Mn2SnF6 [P-31m], (11-20) surface, 11.1 Å film | r2SCAN+rVV10 (remark: doubtful: it includes the strain energy of another functional's geometry) | surface formation energy 0.41 J m-2
Ba₃PbO₄ [P4mm, tetragonal] | SevenNet-0+D3(BJ) (machine-learned potential) | V/N 20.0 Å³ per atom
CaLaS₂ [P4/mmm, tetragonal] | DFT-r2SCAN | density of states within about 0.2 eV of the Fermi energy 0.307 states/eV per atom | ⟨vF⟩ 7.499 10⁵ m/s
Bi2O2ClBr [P4mm] | r2SCAN+D3(BJ) | a 3.906 Å | unit-cell edge length c 7.761 Å
FeCo₄Ge(110) slab [C2/m, monoclinic], 12.6 Å thick film | DFT-PBEsol | mean NN distance 2.397 Å | film thickness (nucleus to nucleus) 11.23 Å | smallest interatomic separation 2.356 Å
CaPdBi, (100) slab, ~11 Å thick, indexed on the ordered crystal's axes, outermost Bi replaced by Sb | HSE12 | calculated E_gap 0.00 eV
Ca₃Pd₄Sn₂ [C2/m, monoclinic], substitutional Si on the Sn site, 1/8 substitution | r2SCAN+SOC (remark: doubtful: it includes the strain energy of another functional's geometry) | ΔE_sub 0.09 eV
bct tin(001) slab [I4/mmm, tetragonal], 16.9 Å thick film | optB86b-vdW | calculated E_gap 0.00 eV; vs observed: bulk Sn (α): band gap = 0.0 eV (0 K, direct)
Pd₅Ni(101) slab [P4/mmm, tetragonal], 10.6 Å thick film | DFT-r2SCAN | surface formation energy 1.77 J m-2
InSiTe₃ [P3̄1m, trigonal] | rVV10 | calculated energy gap between occupied and unoccupied states 0.114 eV
Ir₂Rh(001) slab [Immm, orthorhombic], 16.2 Å thick film | HISS | vacuum work function 4.68 eV
Sc₆WSb₂ [P31m, trigonal], neutral Sb-on-Sc antisite defect (12-fold site), relative to the pure elements, supercell of 27 atoms | SevenNet-l3i5 (machine-learned potential) | formation energy E_f 0.69 eV